B2 LuIr in Pm-3m, neutral vacancy on the iridium sublattice, Ir-rich limit, 32-atom supercell
functional: SevenNet-l3i5 (machine-learned potential)
formation enthalpy: 1.25 eV

bct elemental tin in I4/mmm, neutral monovacancy, 32 atoms/cell
functional: PBEsol
average outward displacement of the defect's nearest neighbors: -0.025 Å
maximum host-atom displacement Δr_max: 0.266 Å